Computed values

compound	symmetry	system	theory	remark	vacuum work function [eV]
(1 0 1)-oriented Al3 Ir2 Mn1 surface	P4/mmm, No. 123	11.2 Å film	DFT-PBEsol	-	4.44
NiCuAl2	Fm-3m	(110) surface, 10.3 Å film	hybrid DFT (HSE06)	doubtful	4.71
Fe2 La1 Si1	-	(11-20) slab, about 8 Å thick (on the ordered crystal's own axes), with Os for the outermost Fe	DFT-PBEsol	-	3.73
(11-20)-oriented Ca1 In2 La1 Pt4 surface	P-6m2, No. 187	4.6 Å film	hybrid DFT (HSE06)	-	3.49